[PBE0-D3(BJ)/SMD//B3LYP-D4] breaking of the Si–C bond in SiF3-CH2CH2SiH3 (model cluster for SiC or SiCO) by aqueous HF, associative attack at 1 molar etchant, with 3 more water molecules included explicitly (remark: this method missed its lab check): G(reactant complex) − G(separated reactants) at 25 °C = 30.5 kJ/mol, ΔG(separated reactants → TS1) for Si-F formation with 2 H transfers at 25 °C = 49.3 kJ/mol, ΔG of the adduct intermediate with respect to the separate reactants at 25 °C = 28.6 kJ/mol, Gibbs energy of the second transition state relative to the separated reactants (Si-O forms, Si-C breaks and 2 H transfers, 25 °C) = 133.9 kJ/mol, ΔG_PC relative to isolated reactants (T = 25 °C) = -67.8 kJ/mol